crystal	system	method	remark	result
amorphous Ga-Zn oxide (Ga:Zn = 1:2)	Zn atom (bonded to 4 O at 1.88 to 2.04 Å), defect-free, quenched sample 5	HSE06 on r2SCAN geometries	such values missed their lab check; a learned potential made the glass	C_Q(⁶⁷Zn) -23.0 MHz
indium zinc oxide (amorphous, 1 In per 5 Zn)	Zn atom (bonded to 4 O; 2.87 Å from the defect) at interstitial H (charge -1; as H on metal; nearest metals Zn at 1.6 Å, Zn at 1.6 Å, Zn at 2.6 Å, Zn at 2.7 Å and Zn at 2.9 Å)	LAK on r2SCAN geometries	such values missed their lab check; a learned potential made the glass; the structure isn't a minimum in HSE06; usually not the lowest form at this charge; includes a lasting rearrangement of the glass	C_Q(⁶⁷Zn) 11.9 MHz
gallium zinc oxide (amorphous, 1 Ga per 5 Zn)	Zn atom (bonded to 3 O; to 4 O without the defect; 1.51 Å from the defect) at an O vacancy (charge 0; the missing O was bonded to 4 Zn; nearest metals Zn at 1.5 Å, Zn at 1.8 Å, Zn at 1.9 Å, Zn at 2.5 Å and Zn at 3.3 Å)	HSE06 on r2SCAN geometries	such values missed their lab check; a learned potential made the glass	C_Q(⁶⁷Zn) -16.2 MHz
a-InGaZnO (In:Ga:Zn = 1:3:6)	Zn atom (bonded to 4 O; to 5 O without the defect; 3.65 Å from the defect) at interstitial H (charge -1; as a hydroxyl; nearest metals Zn at 2.5 Å, Zn at 2.6 Å, In at 2.7 Å, In at 2.8 Å and In at 3.1 Å)	HSE06 on r2SCAN geometries	such values missed their lab check; a learned potential made the glass; metals trap two of the electrons, and in HSE06 such forms are almost never as stable as charge +1	C_Q(⁶⁷Zn) 25.8 MHz
gallium zinc oxide (amorphous, 1 Ga per 1 Zn)	Zn atom (bonded to 4 O; 3.61 Å from the defect) at an O vacancy (charge +2; the missing O was bonded to 1 Ga and 2 Zn; nearest metals Zn at 1.9 Å, Ga at 2.4 Å, Zn at 2.4 Å, Ga at 2.7 Å and Zn at 2.8 Å)	r²SCAN	such values missed their lab check; a learned potential made the glass	C_Q(⁶⁷Zn) 15.6 MHz; quadrupolar asymmetry parameter ηQ 0.04
amorphous In-Zn oxide (In:Zn = 1:1)	Zn atom (bonded to 4 O at 1.96 to 2.05 Å), defect-free, quenched sample 6	r²SCAN	such values missed their lab check; a learned potential made the glass	C_Q(⁶⁷Zn) 14.9 MHz; quadrupolar asymmetry parameter ηQ 0.42
a-InGaZnO (In:Ga:Zn = 1:1:2)	Zn atom (bonded to 4 O; 3.58 Å from the defect) at interstitial H (charge +1; as a hydroxyl; nearest metals Zn at 2.4 Å, Zn at 2.6 Å, Zn at 2.8 Å, Ga at 2.9 Å and In at 3.0 Å)	r²SCAN	such values missed their lab check; a learned potential made the glass; includes a lasting rearrangement of the glass	C_Q(⁶⁷Zn) 26.9 MHz; quadrupolar asymmetry parameter ηQ 0.47
indium zinc oxide (amorphous, 1 In per 2 Zn)	Zn atom (bonded to 4 O; 3.60 Å from the defect) at interstitial H (charge -1; as H on metal; nearest metals Zn at 1.8 Å, In at 2.0 Å, In at 2.1 Å, Zn at 2.9 Å and Zn at 2.9 Å)	r²SCAN	such values missed their lab check; a learned potential made the glass; usually not the lowest form at this charge; includes a lasting rearrangement of the glass	C_Q(⁶⁷Zn) 28.1 MHz; quadrupolar asymmetry parameter ηQ 0.66
indium zinc oxide (amorphous, 2 In per 1 Zn)	Zn atom (bonded to 4 O; 3.01 Å from the defect) at interstitial H (charge -1; as H on metal; nearest metals Zn at 1.6 Å, Zn at 2.2 Å, Zn at 2.7 Å, In at 2.8 Å and Zn at 3.0 Å)	r²SCAN	such values missed their lab check; a learned potential made the glass; usually not the lowest form at this charge; includes a lasting rearrangement of the glass	C_Q(⁶⁷Zn) 16.2 MHz; quadrupolar asymmetry parameter ηQ 0.27
a-InGaZnO (In:Ga:Zn = 2:1:2)	Zn atom (bonded to 4 O; 3.63 Å from the defect) at interstitial H (charge -1; as a hydroxyl; nearest metals Zn at 2.5 Å, In at 2.8 Å, In at 3.0 Å, In at 3.1 Å and Zn at 3.2 Å)	HSE06 on r2SCAN geometries	such values missed their lab check; a learned potential made the glass; metals trap two of the electrons, and in HSE06 such forms are almost never as stable as charge +1	C_Q(⁶⁷Zn) -17.4 MHz
a-InGaZnO4 at a low density of 5.53 g/cm³	Zn atom (neighbours O at 1.91, 1.96 and 2.17 Å; H at 1.59 Å; nearest metal In at 2.96 Å; 1.59 Å from the defect) at two interstitial H from a split H2 (charge 0; as one H on metal and a hydroxyl; the metals nearest to either H are Zn at 1.6 Å, Ga at 2.4 Å, Zn at 2.5 Å, Ga at 2.6 Å and Zn at 2.7 Å)	LAK on r2SCAN geometries	such values missed their lab check; a learned potential made the glass	C_Q(⁶⁷Zn) 37.4 MHz; quadrupolar asymmetry parameter ηQ 0.41
a-InGaZnO (In:Ga:Zn = 10:1:1)	Zn atom (bonded to 4 O and 1 H; to 4 O without the defect; 2.16 Å from the defect) at interstitial H (charge -1; as H on metal; nearest metals In at 1.8 Å, Zn at 2.2 Å, In at 2.8 Å, In at 3.2 Å and In at 3.2 Å)	r²SCAN	such values missed their lab check; a learned potential made the glass; usually not the lowest form at this charge; includes a lasting rearrangement of the glass	C_Q(⁶⁷Zn) -17.7 MHz; quadrupolar asymmetry parameter ηQ 0.41
a-InGaZnO (In:Ga:Zn = 1:1:4)	Zn atom (bonded to 4 O at 1.93 to 2.00 Å), quenched, defect-free, sample ID 5	r²SCAN	such values missed their lab check; a learned potential made the glass; the sign means little, as η is near 1	C_Q(⁶⁷Zn) 16.3 MHz; quadrupolar asymmetry parameter ηQ 0.90
a-InGaZnO (In:Ga:Zn = 1:3:2)	Zn atom (neighbours O at 1.95, 2.01 and 2.08 Å; H at 1.63 Å; nearest metal Zn at 2.64 Å; 1.63 Å from the defect) at an O vacancy holding one H (charge +1; as H on metal; the missing O was bonded to 1 Ga and 3 Zn; nearest metals Zn at 1.9 Å, Zn at 1.9 Å, Ga at 2.4 Å, Zn at 3.0 Å and Ga at 3.4 Å)	HSE06 on r2SCAN geometries	such values missed their lab check; a learned potential made the glass	C_Q(⁶⁷Zn) 22.7 MHz; quadrupolar asymmetry parameter ηQ 0.89
amorphous Ga-Zn oxide (Ga:Zn = 2:1)	Zn atom (bonded to 4 O; 3.58 Å from the defect) at an O vacancy holding one H (charge +1; as H on metal; the missing O was bonded to 3 Ga; nearest metals Ga at 1.8 Å, Ga at 1.9 Å, Ga at 2.9 Å, Ga at 3.5 Å and Zn at 3.5 Å)	HSE06 on r2SCAN geometries	such values missed their lab check; a learned potential made the glass	C_Q(⁶⁷Zn) -24.7 MHz
a-InGaZnO (In:Ga:Zn = 3:2:1)	Zn atom (bonded to 5 O; 3.68 Å from the defect) at an O vacancy (charge +2; the missing O was bonded to 2 In, 1 Ga and 1 Zn; nearest metals In at 2.4 Å, In at 2.5 Å, Ga at 2.6 Å, Zn at 2.9 Å and Zn at 3.0 Å)	LAK on r2SCAN geometries	such values missed their lab check; a learned potential made the glass	C_Q(⁶⁷Zn) 8.4 MHz
a-InGaZnO (In:Ga:Zn = 2:1:3)	Zn atom (bonded to 4 O; 2.63 Å from the defect) at interstitial H (charge -1; as a hydroxyl; nearest metals Zn at 2.5 Å, Zn at 2.6 Å, Zn at 2.6 Å, Ga at 2.7 Å and In at 2.7 Å)	r²SCAN	such values missed their lab check; a learned potential made the glass; it may ionize in a larger cell; metals trap two of the electrons, and in HSE06 such forms are almost never as stable as charge +1	C_Q(⁶⁷Zn) 12.6 MHz; quadrupolar asymmetry parameter ηQ 0.73
indium zinc oxide (amorphous, 1 In per 3 Zn)	Zn atom (bonded to 4 O at 1.93 to 2.07 Å), quenched, defect-free, sample ID 5	HSE06 on r2SCAN geometries	such values missed their lab check; a learned potential made the glass	C_Q(⁶⁷Zn) 21.4 MHz
a-InGaZnO (In:Ga:Zn = 2:3:1)	Zn atom (bonded to 4 O at 1.85 to 2.11 Å), quenched, defect-free, sample ID 6	r²SCAN	such values missed their lab check; a learned potential made the glass	C_Q(⁶⁷Zn) 32.3 MHz; quadrupolar asymmetry parameter ηQ 0.56
amorphous In-Zn oxide (In:Zn = 5:1)	Zn atom (bonded to 4 O; to 5 O without the defect; 3.07 Å from the defect) at interstitial H (charge -1; as H on metal; nearest metals In at 1.8 Å, In at 1.9 Å, In at 2.1 Å, Zn at 3.1 Å and In at 3.4 Å)	HSE06 on r2SCAN geometries	such values missed their lab check; a learned potential made the glass; the structure isn't a minimum in HSE06; usually not the lowest form at this charge	C_Q(⁶⁷Zn) 43.2 MHz
a-InGaZnO (In:Ga:Zn = 1:2:1)	Zn atom (bonded to 5 O at 1.97 to 2.19 Å), quenched, defect-free, sample ID 5	r²SCAN	such values missed their lab check; a learned potential made the glass	C_Q(⁶⁷Zn) 14.0 MHz; quadrupolar asymmetry parameter ηQ 0.88
a-InGaZnO (In:Ga:Zn = 5:1:6)	Zn atom (bonded to 4 O at 1.88 to 2.03 Å), quenched, defect-free, sample ID 7	r²SCAN	such values missed their lab check; a learned potential made the glass; the sign means little, as η is near 1	C_Q(⁶⁷Zn) 13.9 MHz; quadrupolar asymmetry parameter ηQ 0.98
amorphous In-Ga-Zn oxide (In:Ga:Zn = 5:1:3)	Zn atom (bonded to 4 O and 1 H; to 4 O without the defect; 1.77 Å from the defect) at an O vacancy holding one H (charge -1; as H on metal; the missing O was bonded to 2 In and 2 Zn; nearest metals Zn at 1.7 Å, Zn at 2.0 Å, In at 2.3 Å, In at 2.4 Å and Ga at 3.5 Å)	r²SCAN	such values missed their lab check; a learned potential made the glass; it may ionize in a larger cell; metals trap two of the electrons, and in HSE06 such forms are almost never as stable as charge +1	C_Q(⁶⁷Zn) 21.6 MHz; quadrupolar asymmetry parameter ηQ 0.15